Calculated properties

With RPBE, we obtain for the Σ5 (001) twist grain boundary in fcc Rh (remark: not checked against measurements) a work of separation (W_sep) of 3.19 J m⁻².
With RPBE, we obtain for the (112) twin boundary in MnP-type NiSi (remark: not checked against measurements) a work of separation (W_sep) of 2.10 J m⁻².
With r2SCAN, we obtain for the bcc Ta symmetric tilt GB (Σ = 33, boundary plane (441), rotation axis [1-10]) (remark: not checked against measurements; may depend on the cell's size) a work of separation (W_sep) of 4.25 J m⁻².
Calculations on the bcc Mo(110) / 12.5 S atoms per nm² / bcc Mo(110) junction (listed from the bottom up, close-packed rows parallel) with r2SCAN (remark: this method missed its lab check; an idealized interface) yield a work of separation along the weakest cleavage plane of 0.61 J m⁻².